Calculated properties

Cl-precovered Mo(110) (5.3 Cl per nm²) with adsorbed NH$_{2}$NH, periodic surface cell of 1.12 square nanometres
functional: rev-vdW-DF2
remark: the layer rearranges into a higher form than its reference, and a lower one may exist
shortest N-Mo distance (adsorbate N, surface Mo): 2.13 Å
intramolecular N–H bond length of the adsorbed species: 1.03 Å
N–N bond length in the adsorbate: 1.46 Å